Calculated properties

| formula | space group | system | theory | result |
|---|---|---|---|---|
| MgPd₂Al₃ | No. 191 | - | DFT-r2SCAN | bulk elastic modulus 116 GPa |
| Mg₂Ta₂Ir₃ | No. 166 | - | DFT-r2SCAN | tantalum 5d occupation number per atom 3.9; barycentre of the filled part of the Ta 5d band referenced to the Fermi energy -3.52 eV; iridium 5d occupation number per atom 8.1; barycentre of the filled part of the Ir 5d band referenced to the Fermi energy -3.49 eV |
| SrPdBi | No. 194 | - | r²SCAN+rVV10 | ρλ figure of merit along the worst transport axis 32.3 ×10⁻¹⁶ Ω m²; spin polarization P of the electric current -4 % |
| Pd14CuAl | Amm2 | - | DFT-r2SCAN | formation energy -0.16 eV per atom |
| Gd2O2Te | I4/mmm | - | DFT-r2SCAN | G-modulus 41.2 GPa; E 106 GPa; Poisson coefficient 0.29; calculated density 7.95 g/cm^3; hydrostatic bulk modulus 81.2 GPa; universal anisotropy index A^U 1.4 |
| Li₂Nd₂Si₃ | No. 63 | - | DFT-r2SCAN | CIELAB lightness L* 76; CIELAB red-green coordinate a* 1; b* value 5; chroma C* 5 |
| Pd₂AuAs | No. 63 | - | DFT-r2SCAN | mean atomic volume 16.2 Å^3/atom |
| KEu(SeO₄)₂ | No. 2 | 151Eu Mössbauer spectrum | DFT-r2SCAN | δIS (Eu, rel. to EuF₃) 0.8 mm/s |
| NiAu₂GaO₄ | No. 164 | - | r²SCAN+U | ρλ figure of merit along the worst transport axis 120 ×10⁻¹⁶ Ω m² |
| YIrBi | No. 189 | - | DFT-r2SCAN | unscreened Drude plasma frequency ħω_p 2.28 eV; smallest eigenvalue of the unscreened plasma frequency tensor 1.67 eV; lowest-energy plasmon 14.44 eV; solar absorptance αs (opaque) 51 %; daylight transmission at 10 nm thickness 31 %; hyperbolic bandwidth 0.00 eV |
| Sc6AsN2S3 | C2/m | - | DFT-r2SCAN | intensity reflection coefficient at 450 nm 23 %; intensity reflection coefficient at 550 nm 25 %; intensity reflection coefficient at 633 nm 24 %; intensity reflection coefficient at 650 nm 25 % |
| Pt₅GaP | No. 123 | - | DFT-r2SCAN | mean atomic volume 15.1 Å^3/atom |
| CdInNpCl6 | P-31c | - | r²SCAN+U | E above hull 63 meV atom⁻¹; calculated density 3.85 g/cm^3 |
| BaCuIn4 | Pmma | - | DFT-r2SCAN | average atomic basin volume of barium from Bader analysis 30.1 Å^3; average atomic basin volume of copper from Bader analysis 17.6 Å^3; average atomic basin volume of indium from Bader analysis 28.0 Å^3 |
| CaPt₆Al₁₂ | No. 166 | - | DFT-r2SCAN | platinum 5d occupation number per atom 9.0; barycentre of the filled part of the Pt 5d band referenced to the Fermi energy -4.64 eV; aluminum 3p occupation number per atom 2.2; barycentre of the filled part of the Al 3p band referenced to the Fermi energy -4.16 eV |
| Au3Sn4 | C2/m | - | DFT-r2SCAN | G-modulus 16.9 GPa; E 47.3 GPa; Poisson coefficient 0.40; calculated density 10.5 g/cm^3; hydrostatic bulk modulus 79.8 GPa; universal anisotropy index A^U 0.75 |